a mean-field microkinetic model on r2SCAN+rVV10//rev-vdW-DF2 (worse than guessing on published processes) predicts that thermal ALD of Ni2Al3 on Al-terminated Ni2Al3(10-11) from NiCp2, then Al(CH3)3, then H2 (doses: 10 Pa for 2 s then 100 Pa for 10 s then 100 Pa for 10 s, with 5 s purges) (remark: this model missed its lab check; the model has no sink for the precursor's carbon, so any that stays limits growth; no growth of Ni2Al3, with solid C favoured; that may be false, as this functional puts deposition too far uphill) has a net Al growth per cycle (200 °C) of 0.00 atoms/nm² and a net Ni growth per cycle (200 °C) of 0.00 atoms/nm².
a mean-field microkinetic model on optB88-vdW//rev-vdW-DF2 (worse than guessing on published processes) gives thermal atomic layer deposition of TiAl on the Al-terminated (110) surface of γ-TiAl by sequential exposure to TiF4 and Al(CH3)3 (doses: 10 Pa for 2 s then 100 Pa for 10 s, with 5 s purges) (remark: this model missed its lab check; saturation is unsure, as dense layers rebuild the surface; no growth of TiAl, with solid TiC favoured; that may be false, as this functional puts deposition too far uphill) a net Al growth per cycle (100 °C) of 0.00 atoms/nm², a net Ti growth per cycle (100 °C) of 0.019 atoms/nm², a net Al growth per cycle (300 °C) of 0.028 atoms/nm² and a net Ti growth per cycle (300 °C) of 0.00 atoms/nm².
a mean-field microkinetic model on optB88-vdW//rev-vdW-DF2 (worse than guessing on published processes) gives NiAl ALD (thermal, substrate: Al-terminated NiAl(100), pulse 1: Ni(CH2CHCH2)2, pulse 2: Al(N(CH3)2)3, pulse 3: H2) (doses: 10 Pa for 2 s then 100 Pa for 10 s then 100 Pa for 10 s, with 5 s purges) (remark: this model missed its lab check; growth from the precursor alone may be false; the model has no sink for the precursor's carbon, so any that stays limits growth; no growth of NiAl, with solid C favoured; that may be false, as this functional puts deposition too far uphill; not yet steady) a net Al growth per cycle (400 °C) of 0.00 atoms/nm² and a net Ni growth per cycle (400 °C) of 0.00 atoms/nm².
a mean-field microkinetic model on r2SCAN+rVV10//rev-vdW-DF2 (worse than guessing on published processes) predicts that thermal ALD of CuAl2 on Al-terminated θ-CuAl2(001) from [Cu(Me-amd)]2, then Al(CH3)2Cl, then H2 (doses: 10 Pa for 2 s then 100 Pa for 10 s then 100 Pa for 10 s, with 5 s purges, Me-amd: N,N'-dimethylacetamidinate) (remark: this model missed its lab check; growth from the precursor alone may be false; the precursor already loosens a ligand as it lands; the model has no sink for the precursor's carbon, so any that stays limits growth; saturation is unsure, as dense layers rebuild the surface; no growth of CuAl2, with solid AlN favoured; that may be false, as this functional puts deposition too far uphill; not yet steady) has a net Al growth per cycle (200 °C) of 0.010 atoms/nm² and a net Cu growth per cycle (200 °C) of 0.019 atoms/nm².
a mean-field microkinetic model on optB88-vdW//rev-vdW-DF2 (worse than guessing on published processes) gives thermal ALD of CuAl on Al/Cu-terminated η2-CuAl(001) (axes b < c < a) from [CuCl]3, then Al(C2H5)3 (doses: 10 Pa for 2 s then 100 Pa for 10 s, with 5 s purges) (remark: this model missed its lab check; growth may be false or begin too cold, as the functionals may put it too far downhill; growth from the precursor alone may be false; saturation is unsure, as dense layers rebuild the surface; unlimited, CVD-like growth from an endless supply of gas, off the film's composition; the amount may depend on the film's assumed reach; the co-reactant alone keeps depositing its own metal) a net Al growth per cycle (300 °C) of 320 atoms/nm², a net Cu growth per cycle (300 °C) of 78 atoms/nm², a net Al growth per cycle (400 °C) of 13000 atoms/nm² and a net Cu growth per cycle (400 °C) of 87 atoms/nm².
a mean-field microkinetic model on optB88-vdW//rev-vdW-DF2 (worse than guessing on published processes) predicts that thermal ALD of RuAl on Al/Ru-terminated RuAl(110) from RuCl4, then AlH(CH3)2 (doses: 10 Pa for 2 s then 100 Pa for 10 s, with 5 s purges) (remark: this model missed its lab check; growth from the precursor alone may be false; some by-products' volatility is assumed; saturation is unsure, as dense layers rebuild the surface; no growth of RuAl, with solid C favoured; that may be false, as this functional puts deposition too far uphill) has a net Al growth per cycle (100 °C) of 0.096 atoms/nm², a net Ru growth per cycle (100 °C) of 0.089 atoms/nm², a net Al growth per cycle (300 °C) of 0.00 atoms/nm², a net Ru growth per cycle (300 °C) of 0.00 atoms/nm², a net Al growth per cycle (400 °C) of 0.00 atoms/nm² and a net Ru growth per cycle (400 °C) of 0.00 atoms/nm².
a mean-field microkinetic model on optB88-vdW//rev-vdW-DF2 (worse than guessing on published processes) gives thermal ALD of ZrAl3 on Al-terminated D023-ZrAl3(110) from Zr(CH3O)(MeCp)2(CH3), then Al(CH3CH(CH2)CH3)3 (doses: 10 Pa for 2 s then 100 Pa for 10 s, with 5 s purges) (remark: this model missed its lab check; the model has no sink for the precursor's carbon, so any that stays limits growth; the cycles deposit an excess of the co-reactant's metal, with solid C favoured; the co-reactant alone keeps depositing its own metal; not yet steady) a net Al growth per cycle (300 °C) of 1.7 atoms/nm², a net Zr growth per cycle (300 °C) of 0.00 atoms/nm², a net Al growth per cycle (400 °C) of 1300 atoms/nm² and a net Zr growth per cycle (400 °C) of 0.00 atoms/nm².
a mean-field microkinetic model on r2SCAN+rVV10//rev-vdW-DF2 (worse than guessing on published processes) gives IrAl thermal ALD on Al/Ir-terminated IrAl(110) using sequential pulses of Ir(acac)3, Al(CH3)3 and H2 (doses: 10 Pa for 2 s then 100 Pa for 10 s then 100 Pa for 10 s, with 5 s purges, acac: acetylacetonate) (remark: this model missed its lab check; the model has no sink for the precursor's carbon, so any that stays limits growth; no growth of IrAl, with solid Al2O3 favoured; that may be false, as this functional puts deposition too far uphill) a net Al growth per cycle (200 °C) of 0.0057 atoms/nm².